| formula | symmetry | case | measured | method | remark | electron effective mass m* [m0] |
|---|---|---|---|---|---|---|
| B3PAsSb | P3m1 | - | - | DFT (LDA) | - | 0.32 |
| AgBS2 | R3m | - | - | SCAN | doubtful | 0.40 |
| defect chalcopyrite CdGa2Te4 | I-4 | - | - | DFT (LDA) | - | 0.09 |
| Cs2AgGaCl6 | P-3m1 | - | - | PW91 | - | 0.76 |
| Mg3CdZn2Se6 | P3m1 | - | - | revPBE | - | 0.14 |
| YScGaN3 | Imm2 | external pressure of 10 GPa | - | GLLB-SC | - | 0.41 |
| Zr4S5Se3 | - | sheet, +0.8% biaxial strain in its plane | - | DFT (LDA) | doubtful | 0.44 |
| cubic BTO | Pm-3m | - | BaTiO3 (P4mm): electron mass 6.5 m_e (n-type) | rSCAN | - | 0.62 |